{"compound": "ZnBeO2", "space_group": "Pmc2_1", "method": "r²SCAN", "net magnetic moment [μB/atom]": 0.0}
{"compound": "BaInAlTe4", "space_group": "P4/nbm", "method": "the RPA on the volume (on r²SCAN's orbitals)", "volume by the RPA [Å³ per atom]": 36.79}